Calculated properties

Compound  Symmetry  System  Method  Remark  Result
magnesium indium selenide  I422, No. 97  -  DFT (r2SCAN)  doubtful  mean electronic relative permittivity 8.088; long-wavelength refractive index (mean over directions) 2.844
NbRuPdCu  Pmmm  -  DFT (PBEsol)  without LO-TO splitting  highest zone-center phonon frequency 232 cm-1
Mo2SiGe  Amm2  -  DFT (PBEsol)  -  volume 14.5 Å³/atom
Zr₂PSe₂  C2/m, No. 12  -  r²SCAN+D3(BJ)  -  volume 22.2 Å³/atom
WAu5  R32  -  TASK  doubtful: the cells may be in different spin or electronic states, so their differences needn't come from the stated change  density of states within about 0.2 eV of the Fermi level 0.722 states/eV per atom
KY2NbO6  C2/m  -  hybrid DFT (HSE06)  -  lowest optical phonon at the zone centre (negative if imaginary) 92.35 cm⁻¹
Na₃MoO₃F₃  R3, No. 146  -1.5% biaxial strain in the (0001) plane  hybrid DFT (HSE06)  -  calculated smallest direct gap 5.784 eV
ordered Mg₀.₂Hg₀.₈S₀.₂Te₀.₈  I4̄m2, No. 119  at 6 GPa  hybrid DFT (HSE06)  -  calculated band gap 0.79 eV